First-principles data

Formula; Space group; Theory; Result
La2MgPd3Ga4; P-4m2; r2SCAN meta-GGA; "lanthanum 5d density of states at the Fermi energy per eV per lanthanum atom 0.92; lanthanum 4f density of states at the Fermi energy per eV per lanthanum atom 0.088; palladium 4d density of states at the Fermi energy per eV per palladium atom 0.23; gallium 4s density of states at the Fermi energy per eV per gallium atom 0.033; gallium 4p density of states at the Fermi energy per eV per gallium atom 0.72"
Ba3Sr2Ca; Cmmm; r2SCAN meta-GGA; "barium 5d density of states at the Fermi energy per eV per barium atom 1.13; strontium 4d density of states at the Fermi energy per eV per strontium atom 0.67; calcium 3d density of states at the Fermi energy per eV per calcium atom 0.56"
Ta5Nb2Co6; R-3m; r2SCAN meta-GGA; "tantalum 5d density of states at the Fermi energy per eV per tantalum atom 0.90; niobium 4d density of states at the Fermi energy per eV per niobium atom 0.76; cobalt 3d density of states at the Fermi energy per eV per cobalt atom 0.90"
Ta5V5Ge6; Amm2; r2SCAN meta-GGA; "tantalum 5d density of states at the Fermi energy per eV per tantalum atom 0.57; vanadium 3d density of states at the Fermi energy per eV per vanadium atom 0.83; germanium 4s density of states at the Fermi energy per eV per germanium atom 0.009; germanium 4p density of states at the Fermi energy per eV per germanium atom 0.060"
BaPd4In2; I4/mcm; r2SCAN meta-GGA; "barium 5d density of states at the Fermi energy per eV per barium atom 0.47; palladium 4d density of states at the Fermi energy per eV per palladium atom 0.27; indium 5s density of states at the Fermi energy per eV per indium atom 0.13; indium 5p density of states at the Fermi energy per eV per indium atom 0.61"
ScPSe; P4/nmm; r2SCAN meta-GGA; "scandium 3d density of states at the Fermi energy per eV per scandium atom 0.13; phosphorus 3p density of states at the Fermi energy per eV per phosphorus atom 0.22; selenium 4p density of states at the Fermi energy per eV per selenium atom 0.45"
WIr2Zn; P4/mmm; r2SCAN meta-GGA; "tungsten 5d density of states at the Fermi energy per eV per tungsten atom 0.59; iridium 5d density of states at the Fermi energy per eV per iridium atom 0.42; zinc 3d density of states at the Fermi energy per eV per zinc atom 0.016"
EuAuIn2; Cmcm; r2SCAN meta-GGA; "europium 5d density of states at the Fermi energy per eV per europium atom 0.46; europium 4f density of states at the Fermi energy per eV per europium atom 0.58; gold 5d density of states at the Fermi energy per eV per gold atom 0.054; indium 5s density of states at the Fermi energy per eV per indium atom 0.043; indium 5p density of states at the Fermi energy per eV per indium atom 0.30"
CoCrGeO6; P42nm; r2SCAN+U; "cobalt 3d density of states at the Fermi energy per eV per cobalt atom 0.17; chromium 3d density of states at the Fermi energy per eV per chromium atom 0.12; germanium 4s density of states at the Fermi energy per eV per germanium atom 0.001; germanium 4p density of states at the Fermi energy per eV per germanium atom 0.003; oxygen 2p density of states at the Fermi energy per eV per oxygen atom 0.080"
La6RuRhPt2; R3; r2SCAN meta-GGA; "lanthanum 5d density of states at the Fermi energy per eV per lanthanum atom 0.71; lanthanum 4f density of states at the Fermi energy per eV per lanthanum atom 0.078; ruthenium 4d density of states at the Fermi energy per eV per ruthenium atom 0.22; rhodium 4d density of states at the Fermi energy per eV per rhodium atom 0.16; platinum 5d density of states at the Fermi energy per eV per platinum atom 0.094"
EuIn2P2; P63/mmc; r2SCAN+rVV10; "europium 5d density of states at the Fermi energy per eV per europium atom 0.074; europium 4f density of states at the Fermi energy per eV per europium atom 0.029; indium 5s density of states at the Fermi energy per eV per indium atom 0.005; indium 5p density of states at the Fermi energy per eV per indium atom 0.004; phosphorus 3p density of states at the Fermi energy per eV per phosphorus atom 0.016"
Ca3LaPd8; R3m; r2SCAN meta-GGA; "calcium 3d density of states at the Fermi energy per eV per calcium atom 0.26; lanthanum 5d density of states at the Fermi energy per eV per lanthanum atom 0.96; lanthanum 4f density of states at the Fermi energy per eV per lanthanum atom 0.060; palladium 4d density of states at the Fermi energy per eV per palladium atom 0.36"
Ca7Ge3N2; Cmmm; r2SCAN meta-GGA; "calcium 3d density of states at the Fermi energy per eV per calcium atom 0.077; germanium 4s density of states at the Fermi energy per eV per germanium atom 0.036; germanium 4p density of states at the Fermi energy per eV per germanium atom 0.35; nitrogen 2p density of states at the Fermi energy per eV per nitrogen atom 0.040"
CsAg5F8; C2/m; r2SCAN meta-GGA; "silver 4d density of states at the Fermi energy per eV per silver atom 0.40; fluorine 2p density of states at the Fermi energy per eV per fluorine atom 0.13"
VCrP; P-62m; r2SCAN meta-GGA; "vanadium 3d density of states at the Fermi energy per eV per vanadium atom 1.19; chromium 3d density of states at the Fermi energy per eV per chromium atom 0.79; phosphorus 3p density of states at the Fermi energy per eV per phosphorus atom 0.092"
TaNbWMn; F-43m; r2SCAN meta-GGA; "tantalum 5d density of states at the Fermi energy per eV per tantalum atom 0.24; niobium 4d density of states at the Fermi energy per eV per niobium atom 0.24; tungsten 5d density of states at the Fermi energy per eV per tungsten atom 0.29; manganese 3d density of states at the Fermi energy per eV per manganese atom 0.57"
monoclinic silver(I) telluride; -; r2SCAN meta-GGA; "silver 4d density of states at the Fermi energy per eV per silver atom 0.004; tellurium 5s density of states at the Fermi energy per eV per tellurium atom 0.00; tellurium 5p density of states at the Fermi energy per eV per tellurium atom 0.029"
La3NiGa3; C2/m; r2SCAN meta-GGA; "lanthanum 5d density of states at the Fermi energy per eV per lanthanum atom 0.81; lanthanum 4f density of states at the Fermi energy per eV per lanthanum atom 0.087; nickel 3d density of states at the Fermi energy per eV per nickel atom 0.53; gallium 4s density of states at the Fermi energy per eV per gallium atom 0.029; gallium 4p density of states at the Fermi energy per eV per gallium atom 0.58"
W3Al4; I4/mmm; r2SCAN meta-GGA; "tungsten 5d density of states at the Fermi energy per eV per tungsten atom 0.78; aluminum 3p density of states at the Fermi energy per eV per aluminum atom 0.29"
Ba3CrN3; P63/m; r2SCAN meta-GGA; "barium 5d density of states at the Fermi energy per eV per barium atom 0.18; chromium 3d density of states at the Fermi energy per eV per chromium atom 0.065; nitrogen 2p density of states at the Fermi energy per eV per nitrogen atom 0.010"
Ti2PdP2; P63/mmc; r2SCAN meta-GGA; "titanium 3d density of states at the Fermi energy per eV per titanium atom 0.64; palladium 4d density of states at the Fermi energy per eV per palladium atom 0.085; phosphorus 3p density of states at the Fermi energy per eV per phosphorus atom 0.036"
ZrAg2Zn9; R-3m; r2SCAN meta-GGA; "zirconium 4d density of states at the Fermi energy per eV per zirconium atom 2.27; silver 4d density of states at the Fermi energy per eV per silver atom 0.031; zinc 3d density of states at the Fermi energy per eV per zinc atom 0.009"
CaAg5Al7; Imm2; r2SCAN meta-GGA; "calcium 3d density of states at the Fermi energy per eV per calcium atom 0.35; silver 4d density of states at the Fermi energy per eV per silver atom 0.047; aluminum 3p density of states at the Fermi energy per eV per aluminum atom 0.24"
EuPd2Cu3; P6/mmm; r2SCAN meta-GGA; "europium 5d density of states at the Fermi energy per eV per europium atom 0.29; europium 4f density of states at the Fermi energy per eV per europium atom 3.07; palladium 4d density of states at the Fermi energy per eV per palladium atom 0.20; copper 3d density of states at the Fermi energy per eV per copper atom 0.078"